First-principles data

CrSi2-type tantalum digermanide (0001) surface, film thickness 13.6 Å / PBE / specific surface energy: 1.70 J/m2
rhombohedral indium gallium sulfide (InGaS3) in R3c, No. 161, (11-20) surface plane, film thickness 6.4 Å / PBE / specific surface energy: 0.27 J/m2
tetragonal titanium molybdenum nitride (TiMoN) in I4_1md, No. 109, (110) surface plane, film thickness 4.4 Å / PBEsol / specific surface energy: 2.98 J/m2
monoclinic zirconium titanium nitride (ZrTiN2) in C2/m, No. 12, (100) surface plane, film thickness 20.0 Å / PET-MAD-S 1.6 (machine-learned potential) / specific surface energy: 1.33 J/m2